cubic AuBi2 (space group Pa-3); r2SCAN+rVV10; computed band gap E_g 0.00 eV
Ba3InSe4Cl (space group I4/mcm); r2SCAN, harmonic; r2SCAN wavenumber of the lowest Γ-point optical phonon (negative when imaginary) -9 1/cm; r2SCAN wavenumber of the highest optical mode at Γ excluding the non-analytical term 239 1/cm; ω_min at cell-doubling q-points (r2SCAN, negative if imaginary) -33 1/cm; r²SCAN minimum phonon frequency (negative if imaginary, otherwise set to 0) -33 1/cm; r²SCAN maximum phonon frequency ω_max 259 1/cm
orthorhombic Al2B2Co3 (space group Cmmm), gap: HSE06; Meep, on r2SCAN; mask's best-focus shift between two pitches 5.5 nm; contrast for dense lines and spaces on the mask 97.2 %
monoclinic CuS3Sb (space group P2_1/c); r2SCAN+rVV10; volumetric mass density 4.06 g/cm3; decomposition energy ΔE_d (compound minus competing phases) 152 meV/atom; E_coh per atom 3.37 eV/atom
monoclinic BaBi2 (space group P2_1/m), compare: mixture; DFT (PBEsol); band gap calculated with the PBEsol functional 0.00 eV
rhombohedral GeHfO3 (space group R-3); strained cells' stresses (r2SCAN+rVV10); longitudinal elastic constant supplied to AMSET 80 GPa
orthorhombic BaCuTe3Y (space group Cmcm), temperature: 300, mass of: Te, mass: 32.1; Boltzmann equation in the hybrid HSE06, with Te's mass set to 32.1; relative coherence contribution to the lattice thermal conductivity at room temperature (BTE, HSE06, mass of one element modified) 8.36 %; Γ_4ph/Γ_total of heat-carrying modes (300 K, BTE, HSE06, modified mass for one element) 17.6 %; 50% heat accumulation mean free path Λ_50 at room temperature from the Boltzmann transport equation (HSE06, mass substitution on one element) 13.1 nm; a-axis lattice thermal conductivity at room temperature (BTE, HSE06, atomic mass of one element modified) 2.42 W/mK; lattice thermal conductivity along the b axis at room temperature from the Boltzmann transport equation in HSE06 with the atomic mass of one element changed 0.99 W/mK; c-axis κ_L at room temperature (HSE06, phonon BTE, one element's mass modified) 1.24 W/mK
tetragonal CuNb3 (space group P4/nmm); DFT (r2SCAN); volumetric mass density 8.58 g/cm3; decomposition energy ΔE_d (compound minus competing phases) 33 meV/atom; E_coh per atom 5.77 eV/atom; DOS at E_F 0.83 per eV per atom